BaCu2O2 (space group I41/amd), Br substituting for O, 1 in 12
functional: PBEsol
substitution energy: 2.89 eV

Hf5Ir6Mg (space group C2/m, monoclinic), substitutional iron on the iridium site (Fe_Ir) (next to 6 Hf, 4 Ir and 2 Mg), site fraction 1/12
functional: PBEsol
substitution energy: 1.14 eV

kesterite-type Cu2GeTe4Zn, substitutional hafnium on the copper site (Hf_Cu) (site 2 of 2), site fraction 1/8
functional: LDA
remark: doubtful: it includes the strain energy of another functional's geometry
substitution energy: 0.51 eV

CFeLa2Zn (space group P4/mmm, tetragonal), substitutional indium on the zinc site (In_Zn), site fraction 1/6
functional: PBEsol
remark: doubtful
substitution energy: -0.31 eV

ScCuOS (space group R-3m), Cl substituting for O, 1 in 8
functional: HSE06
remark: doubtful: it includes the strain energy of another functional's geometry
substitution energy: 4.65 eV

SSe4TeZr3 (space group P3m1, trigonal), substitutional phosphorus on the sulfur site (P_S), site fraction 1/4
functional: r2SCAN+rVV10
substitution energy: 2.09 eV

In3GaSe4 (space group R3m), Bi substituting for Se (site 3 of 4), 1 in 16
functional: HSE06+D3(BJ)
remark: doubtful: it includes the strain energy of another functional's geometry
substitution energy: 2.16 eV

GaNTi2 MAX phase, substitutional gold on the gallium site (Au_Ga), site fraction 1/8
functional: PET-OMat-S (machine-learned potential)
substitution energy: 0.38 eV

YNi3Si3 (space group I4/mmm), Au substituting for Ni (5-fold site), 1 in 12
functional: r2SCAN+rVV10
substitution energy: 1.09 eV

1T-NbS2 (space group P-3m1), Li substituting for Nb, 1 in 9
functional: PET-OMat-S (machine-learned potential)
remark: doubtful: it includes the strain energy of another functional's geometry
substitution energy: 1.46 eV

Al4TaTi (space group I-4m2, tetragonal), substitutional cadmium on the aluminum site (Cd_Al) (next to 8 Al and 4 Ti), site fraction 1/16
functional: PET-OMAD-S (machine-learned potential)
substitution energy: 0.63 eV

B2 CoAl (space group Pm-3m), Ni substituting for Co, 1 in 16
functional: HSE06
substitution energy: -0.05 eV

scheelite GeHfO4, substitutional lead on the germanium site (Pb_Ge), site fraction 1/4
functional: r2SCAN+rVV10
substitution energy: 3.61 eV

Mg5Zn (space group R32, rhombohedral), substitutional mercury on the zinc site (Hg_Zn), site fraction 1/8
functional: r2SCAN+SOC
remark: doubtful: it includes the strain energy of another functional's geometry
substitution energy: -0.66 eV

LaAg3Al2 (space group P6/mmm), Pb substituting for Al, 1 in 12
functional: PET-OMat-S (machine-learned potential)
substitution energy: 0.93 eV

Mo4S2Se3Te3 (space group P1, triclinic), substitutional iodine on the tellurium site (I_Te) (site 2 of 3), site fraction 1/6
functional: r2SCAN+D3(BJ)
substitution energy: 0.78 eV